Computed values

Q: What does RPBE//rev-vdW-DF2 give for the elementary step Al(C2H5)I2* → Al(C2H5)I* + I* on the Al/Cu-terminated η2-CuAl(001) surface, with cell axes ordered b < c < a (remark: this method puts whole depositions too far uphill)?
A: The reaction energy relative to isolated adsorbed species, without coadsorbate interactions is 0.10 eV.

Q: What does transition-state theory on RPBE//r2SCAN+rVV10 give for the reaction O-Si(SiCl3)Cl2* + iPrOH → O-Si(SiCl3)Cl(OiPr)* + HCl (co-reactant's ligand exchange; following O-H* + Si2Cl6 → O-Si(SiCl3)Cl2* + HCl; the grafted Si is bonded to one O of the surface; SiCl3 = trichlorosilyl) on (101) face of α-cristobalite (SiO2) bearing 4.9 single silanols (≡Si–OH) per square nanometre (computational cell spanning 1.63 nm^2) (remark: r2SCAN+rVV10 missed its lab check on barriers; a higher saddle may lie on the way)?
A: The log_10 r for barrier crossing from the gas phase (r in s⁻¹ per unoccupied site, p = 1 Torr, T = 100 °C) is -10.7, the log_10 r for barrier crossing from the gas phase (r in s⁻¹ per unoccupied site, p = 1 Torr, T = 200 °C) is -8.6, the log_10 r for barrier crossing from the gas phase (r in s⁻¹ per unoccupied site, p = 1 Torr, T = 300 °C) is -7.3 and the log_10 r for barrier crossing from the gas phase (r in s⁻¹ per unoccupied site, p = 1 Torr, T = 400 °C) is -6.3.

Q: What does HSE06 (partly with r2SCAN force constants) + T-matrix and Boltzmann transport give for the nickel interstitial in aluminum nitride (q = +1, S = 1/2, no electron-phonon scattering, defect density 1e20 cm⁻³, orientational average) (remark: the same calculation in r2SCAN missed its lab check on dopants that give free carriers; the defect's scattering is probably a little low; leaves out scattering by the defect's spin or reorientation)?
A: The reduction in lattice thermal conductivity at 300 K is 66 % and the extra thermal resistivity at T = 300 K is 5.7 m K/kW.

Q: What does r2SCAN meta-GGA give for an O vacancy with added 2 H near the interface of SiO2 on the polar faces of 4H-SiC (3.1 Å into the amorphous SiO2 from interface 1, the Si face, (0001), of 4H-SiC against SiO2) (remark: one site in one model; its depth differs with its charge; not checked against measurements)?
A: The E_B (positive = exothermic binding) from 2 atomic H, same charge 0 on both sides of the reaction is 6.06 eV, the binding energy (positive if bound) relative to 2 free H atoms (Fermi level at mid-gap of 4H-SiC) is 6.06 eV and the binding energy (positive if bound) relative to 2 free H atoms (Fermi level at the CBM of 4H-SiC) is 6.06 eV.

Q: What does HSE06 hybrid DFT give for a Si dangling bond (backed by three O) with Al in place of the Si near the interface of SiO2 on Si0.5Ge0.5(001) strained to Si (z = 3.2 Å into amorphous SiO2, with z = 0 at interface 2) (remark: one site in one model; a hybrid's energy for a metal is a doubtful reference; not checked against measurements)?
A: The passivation reaction energy (negative if exothermic) exchanging atoms with fcc Al and Si (Fermi level at mid-gap of Si0.5Ge0.5) is -2.12 eV.

Q: What does r2SCAN ΔSCF give for an O atom (neighbours Ga at 1.87 Å (which has 3 O), Zn at 1.91 Å (4 O), Zn at 1.96 Å (4 O); 2.74 Å from the defect) at an O vacancy holding one H (charge -1; as H on metal; the missing O was bonded to 2 Ga and 1 Zn; nearest metals Zn at 1.7 Å, Ga at 1.7 Å, Ga at 2.1 Å, Zn at 3.4 Å and Ga at 3.5 Å) in gallium zinc oxide (amorphous, 1 Ga per 1 Zn) (remark: not checked against measurements; a learned potential made the glass; metals trap two of the electrons; without the cell's charged background, about 0.2 eV higher per unit of positive charge)?
A: The XPS chemical shift ΔE_b of the O 1s level relative to its mean in the defect-free film is -0.82 eV.

Task: estimate the optB88-vdW//rev-vdW-DF2 result for cleavage of Ni(CH2CHCH2)2* into Ni(CH2CHCH2)(CH2CCH2)* + H* on a NiSi2(111) slab terminated by Si and pre-covered by 5.2 CH3 per nm² (periodic surface cell of 1.15 square nanometres) (remark: the same calculation in rev-vdW-DF2 missed its lab check on clean surfaces' barriers; the surface itself rearranges).
Answer: transition-state energy relative to the adsorbed reactant 1.68 eV and apparent activation barrier, referenced to the gas-phase reactant -0.05 eV

Task: estimate the r2SCAN meta-GGA result for an ordered alloy with Zr substituting for 1 of 16 Mo atoms in molybdenum [Im-3m] (Mo15Zr cell in Pm-3m, no net charge, uniaxial-stress tension in [100], other stress components zero).
Answer: true tensile stress σ at ε = 12.5% 28.7 GPa, true tensile stress σ at ε = 15% 28.3 GPa and true tensile stress σ at ε = 17.5% 27.1 GPa

Task: estimate the r2SCAN meta-GGA result for an Zr atom inserted into amorphous Si3N4 (0 charge state, average over supercells) (remark: a learned potential made the glass; an electronic state is unsure).
Answer: Bader atomic charge of Zr at the TS of the hop 2.05 e, transition-state total magnetic moment for migration 0.0 μB, first-neighbor distance of Zr at the saddle point for migration 2.00 angstrom and strain energy of the glass at the transition state of migration 11.32 eV

Q: What does RPBE give for a single Sb adatom on Ni(100)?
A: The minimum adatom–Ni distance in the ground-state adsorption geometry is 2.55 angstrom, the h_ad at the global-minimum site (zero at the clean surface's outermost atom) is 1.83 angstrom, the Bader charge at the lowest-energy site is 0.16 e and the absolute Hirshfeld spin moment of the adatom at its most stable site is 0.04 μB.

Task: estimate the r2SCAN+rVV10 result for a boron atom occupying a selenium lattice site in ordered Mg0.5Zn0.5Se [P-4m2] (atomically ordered alloy) (remark: this charge state isn't settled).
Answer: Bader charge on B for defect charge state q = +3 -0.20 e, Bader charge on B for defect charge state q = 0 -0.89 e, Bader charge on B for defect charge state q = -1 -1.25 e and Bader charge on B for defect charge state q = -2 -1.51 e

Q: What does PBEsol at r2SCAN's lattice give for the fluorine–fluorine complex (F_i–F_i) in gallium nitride (Cs geometry, charge q = -1)?
A: The smallest bond length r(F–Ga) at the defect centre is 1.930 angstrom and the 2nd shortest F–Ga bond length at the defect is 1.941 angstrom.

Task: estimate the r2SCAN on HSE06 geometries result for N on O's site next to interstitial Cu in monoclinic HfO2 [P21/c] (charge +1, spin 1/2, on the O site with 3 Hf at a mean 2.08 Å, about C1 symmetry, nucleus: O with 1 Cu at 1.95 Å and 3 Hf at 2.15 to 2.19 Å, 1.95 Å from the atom with the most spin, mean of 2 alike) (remark: in a test radical the isotropic part was over 25% off the all-electron value).
Answer: Fermi contact hyperfine coupling a_iso of ¹⁷O -52.3 MHz and ¹⁷O anisotropic HFCC A_aniso (A∥ = A_iso + 2A_aniso) -19.0 MHz

Task: estimate the transition-state theory on HSE06-D3(BJ)//r2SCAN+rVV10 result for the reaction N-Zr(NH2)(NMe2)2* + NH3 → N-Zr(NH2)2(NMe2)* + HNMe2 (co-reactant's ligand exchange; following N-H* + Zr(NMe2)4 → N-Zr(NMe2)3* + HNMe2 and then N-Zr(NMe2)3* + NH3 → N-Zr(NH2)(NMe2)2* + HNMe2; the grafted Zr is bonded to one NH and one NH2 of the surface) on β-Si3N4(0001) slab with 6.0 NH2 and 6.0 NH surface sites per nm² (computational cell spanning 1.50 nm^2) (remark: r2SCAN+rVV10 missed its lab check on barriers; the products lie above the transition state).
Answer: log_10 r for barrier crossing from the gas phase (r in s⁻¹ per unoccupied site, p = 1 Torr, T = 100 °C) -0.7, log_10 r for barrier crossing from the gas phase (r in s⁻¹ per unoccupied site, p = 1 Torr, T = 200 °C) -0.1, log_10 r for barrier crossing from the gas phase (r in s⁻¹ per unoccupied site, p = 1 Torr, T = 300 °C) 0.4, log_10 r for barrier crossing from the gas phase (r in s⁻¹ per unoccupied site, p = 1 Torr, T = 400 °C) 0.7, log10 k for the surface reaction of the adsorbed reactant (k in s⁻¹, 100 °C) 3.3 and log10 k for the surface reaction of the adsorbed reactant (k in s⁻¹, 200 °C) 5.4

Task: estimate the transition-state theory on PBEsol with r2SCAN+rVV10's prefactor result for a single Au adatom on clean InAs(110) (remark: the same calculation in r2SCAN+rVV10 missed its lab check on barriers; the search for paths was incomplete; the adatom is metastable, as it's lower once it enters or rearranges the surface; only a scale, as the barrier is under 3 kT).
Answer: Γ_hop per path in the easiest direction at 25 °C 1.9e+11 s⁻¹, Γ_hop per path in the easiest direction at 100 °C 2.7e+11 s⁻¹, Γ_hop per path in the easiest direction at 250 °C 4.1e+11 s⁻¹ and Γ_hop per path in the easiest direction at 400 °C 5.2e+11 s⁻¹

Task: estimate the HISS result for a vanadium atom occupying a magnesium lattice site in magnesium oxide (overall spin moment 1 μB when the defect charge is +2, 2 μB when it is +1) (remark: such values missed their lab check).
Answer: vertical optical emission energy, conduction band to defect, charge +2 before capture 4.42 eV, optical ionization energy (vertical) for electron detrapping from charge +1 7.17 eV, vertical transition energy for radiative hole capture, initial charge state +1 0.64 eV and vertical photoionization energy for hole emission from charge state +2 3.39 eV

Q: What does ωB97M-V//ωB97X-D3(BJ) give for the gas-phase dissociative electron attachment e⁻ + La(NMe2)3 → La(NMe2)2 + NMe2⁻ (remark: not checked against measurements)?
A: The thermochemical threshold E_th(0 K) is 3.00 eV.

Q: What does r2SCAN-D4/SMD//B3LYP-D4 give for the aqueous cleavage of the Si-Sb bond of SiH2(OH)-SbH2 (a cluster model of antimony-doped silicon) by water (helped by H3PO4) (direct mechanism with no adduct intermediate, 3 additional explicit waters, etchant concentration 1 mol/L) (remark: this method missed its lab check)?
A: The largest free energy barrier at 25 °C measured from the reactants or any preceding minimum is 68.0 kJ mol⁻¹ and the decadic logarithm of the Eyring–Polanyi rate per bond in s⁻¹ at 25 °C with etchant at 1 mol dm⁻³ is 0.9.

Task: estimate the LAK on r2SCAN geometries result for an O atom (bonded to 4 Zn; 2.75 Å from the defect) at an O vacancy (charge +2; the missing O was bonded to 1 Ga and 3 Zn; nearest metals Zn at 1.8 Å, Zn at 2.1 Å, Zn at 2.3 Å, Ga at 2.5 Å and Zn at 3.2 Å) in gallium zinc oxide (amorphous, 1 Ga per 5 Zn) (remark: such values missed their lab check; a learned potential made the glass).
Answer: ¹⁷O C_Q 1.69 MHz

Task: estimate the r2SCAN meta-GGA result for a Ga atom (bonded to 5 O; 3.93 Å from the defect) at interstitial H (charge -1; as H on metal; nearest metals Ga at 1.6 Å, Ga at 2.8 Å, Ga at 2.9 Å, Ga at 3.0 Å and Ga at 3.2 Å) in amorphous Ga2O3 (remark: such values missed their lab check; a learned potential made the glass; usually not the lowest form at this charge).
Answer: NQCC C_Q for Ga-71 16.3 MHz and EFG asymmetry parameter η 0.67

Task: estimate the r2SCAN meta-GGA result for a free-standing (0001) nanofilm (thickness 0.5 nm) of Cu2Al3 [P-3m1] (5 atomic planes, both surfaces ending in Al 0.95 Å above the adjacent Cu plane as cut) (remark: not checked against measurements).
Answer: energy per atom relative to the bulk crystal at 0 K 0.477 eV per atom and excess energy normalized by the nominal surface area at 0 K 1.31 J/m^2

Q: What does LAK on r2SCAN geometries give for an O atom (bonded to 1 In and 3 Zn; 3.11 Å from the defect) at an O vacancy (charge 0; the missing O was bonded to 2 In and 2 Zn; nearest metals In at 1.8 Å, Zn at 1.8 Å, Zn at 2.5 Å, In at 2.7 Å and Zn at 3.1 Å) in indium zinc oxide (amorphous, 1 In per 2 Zn) (remark: such values missed their lab check; a learned potential made the glass)?
A: The ¹⁷O C_Q is -3.04 MHz.

Task: estimate the HSE06 on r2SCAN geometries result for F-43m GaSb with [O_Sb] = 1.1×10²¹ cm⁻³ (6.25% of Sb sites) (dopants neutral and periodically arranged, cell fixed at undoped r2SCAN+rVV10, Wyckoff site symmetry 3m, no SOC) (remark: not checked against measurements; another form is close in energy, and other methods may prefer it; its carriers are neither clearly free nor bound).
Answer: computed mean energy of the in-gap dopant band (VBM = 0) 0.87 eV, computed minimum energy E_min of the impurity-derived gap states (vs. VBM) 0.00 eV, computed maximum energy of the in-gap impurity band (IB), referenced to E_v 1.04 eV, occupancy of the in-gap impurity band 50 %, O-projected weight of the in-gap impurity band 5 % and percentage of the dopant-induced band in the gap residing on the atoms next to oxygen 31 %

Task: estimate the r2SCAN meta-GGA result for substitutional Cl at an Al site of the coincidence interface joining Al-terminated θ-phase CuAl2(001) to N-terminated WC-structured TaN(0001) (area per solute 1.08 nm², supercell with 3:15 surface cells, rotation angle 15°, in-plane strains in TaN of 0.1% and -3.7%) (remark: not checked against measurements; an idealized interface, with no sites tried inside the TaN; may depend strongly on the coverage; the solute relaxes over 1 Å off that site).
Answer: ΔE_seg for the lowest-energy segregation site, bulk CuAl2 substitutional reference (negative = attractive) -1.57 eV